DFT results

compound & space group & theory & result \\
\hline
monoclinic MoPt$_{3}$Ni & C2/c & PET-OMat-S (machine-learned potential) & formation energy -0.25 eV/atom \\
hexagonal CuAl$_{3}$ & P6$_{3}$/mmc & HSE06 & density of states within about 0.2 eV of the Fermi level 0.370 states/eV per atom \\